At the r2SCAN on r2SCAN+rVV10 geometries level, a surface Ti atom (bonded to 8 Si, and to C of the adsorbate; level with the adsorbate-free surface's top heavy atom) beside reacted SiMe3Cl (split into C3H9Si (on Si and Ti) and Cl (on Ti)) on pristine C54 TiSi2(001) (coverage 0.64 per nm²) (remark: the thin slab distorts; the surface is metastable, as it has a lower form; other products may be lower) shows a ground-state QTAIM charge of Ti of 1.27 e and a Bader charge on core-ionised Ti, counting the hole's positive charge of 0.87 e.